DFT results

Q: What does PET-OMat-S (machine-learned potential) give for neutral antisite Sb on the As sublattice (SbAs) in ordered InSb₀.₇₅As₀.₂₅ (P-43m) (32-atom cell, from the pure elements)?
A: The ΔE_f is 0.16 eV.

Q: What does vdW-DF-cx give for a neutral Se monovacancy (VSe) (6-fold site) in rhombohedral antimony triselenide (35-atom cell, Se-rich) (remark: doubtful: it includes the strain energy of another functional's geometry)?
A: The ΔE_f is 1.78 eV.

Q: What does DFT (LDA) give for a neutral Se monovacancy (VSe) (site 4 of 4) in a sheet of GeSb₂Se₄ (28-atom cell, from the pure elements) (remark: doubtful: it includes the strain energy of another functional's geometry)?
A: The ΔE_f is 1.31 eV.

Q: What does DFT-PBEsol give for a neutral N monovacancy (VN) (next to 5 Mo and 1 Ru) in Mo₂RuN₃ (Cc) (36-atom cell, from the pure elements)?
A: The ΔE_f is 1.50 eV.

Q: What does PET-OMat-S+D3(BJ) (machine-learned potential) give for a neutral Bi monovacancy (VBi) in BiSbTe₃ (R3m) (35-atom cell, from the pure elements)?
A: The ΔE_f is 1.72 eV.

Q: What does DFT (LDA) give for a neutral Ca vacancy (3-fold site) in orthorhombic Ca2Si (Pnma) (24-atom cell, Ca-rich) (remark: doubtful: it includes the strain energy of another functional's geometry)?
A: The ΔE_f is 2.92 eV.

Q: What does DFT-PBE give for a neutral N interstitial in Be (P63/mmc) (36-atom cell, from the pure elements) (remark: doubtful)?
A: The ΔE_f is 1.18 eV.

Task: estimate the vdW-DF-C09 result for a neutral O interstitial defect (Oᵢ) in ordered Sn₀.₂Si₀.₈ (Cm) (30-atom cell, Si-rich) (remark: doubtful: it includes the strain energy of another functional's geometry).
Answer: ΔE_f -3.09 eV

Q: What does DFT-r2SCAN give for neutral antisite Al on the In sublattice (AlIn) (site 1 of 2) in In₂AlN₃ (P3m1) (24-atom cell, from the pure elements)?
A: The ΔE_f is -3.08 eV.

Q: What does DFT-PBEsol give for a neutral Se interstitial (Seᵢ) in ordered CdS₀.₁Se₀.₉ (P1) (40-atom cell, from the pure elements)?
A: The ΔE_f is 1.47 eV.

Q: What does DFT (LDA) give for a neutral Sn interstitial (Snᵢ) in ordered ZrSnS₃.₅Se₀.₅ (Cm) (24-atom cell, from the pure elements) (remark: doubtful: it includes the strain energy of another functional's geometry)?
A: The ΔE_f is -1.35 eV.

Q: What does DFT-PBEsol give for a neutral Ge monovacancy (VGe) (next to 1 Ge and 3 Si) in ordered Ge₀.₆₂₅Si₀.₃₇₅ (Pmm2) (32-atom cell, Si-rich)?
A: The ΔE_f is 3.38 eV.